Computed values

Formula & System & Functional & Remark & Result \\
\hline
gas-phase dissociative ionization e⁻ + InCpMe2 → InMe2 + Cp⁺ + 2 e⁻ & - & r2SCAN-D4//ωB97X-D3(BJ) & not checked against measurements & thermodynamic threshold (T = 0 K) 10.63 eV \\
B3 aluminum phosphide & C$_{\mathrm{Al}}$, charge +1, no free-carrier scattering, 1e20 defects/cm³ & HSE06 (partly with r2SCAN force constants) + T-matrix and Boltzmann transport & the same calculation in r2SCAN missed its lab check on dopants that give free carriers; the defect's scattering is probably a little low & 300 K lattice thermal conductivity with phonon MFPs boundary-limited to 20 nm 10.6 W/(m·K); 300 K lattice thermal conductivity with phonon MFPs boundary-limited to 100 nm 21.9 W/(m·K); 300 K lattice thermal conductivity with phonon MFPs boundary-limited to 1000 nm 41.3 W/(m·K) \\
gas-phase formation of W(SiCl$_{3}$)F$_{5}$ and HF from WF$_{6}$ and SiHCl$_{3}$ by silylation & - & CCSD(T)//ωB97X-D3(BJ) & not checked against measurements; its basis overbinds saddles with such heavy atoms, so the barrier is probably too low & enthalpy barrier at 298 K with respect to the free reactants on the singlet potential energy surface 233.8 kJ/mol \\
free-standing (112) slab of tetragonal (P42/nmc) Hf$_{0.5}$Zr$_{0.5}$O$_{2}$ with 8 cation layers & indexed on a 3.6 × 3.6 × 5.2 Å cell, Hf and Zr in alternate planes, with 3 HCl taken up on each face per 37 Å² cell & LDA on r2SCAN+rVV10 geometries & not checked against measurements; it may have no barrier to the lower form; sensitive to the arrangement of H; only metastable & abs(E$_{vac}$(top face) − E$_{vac}$(bottom face)) 0.02 eV \\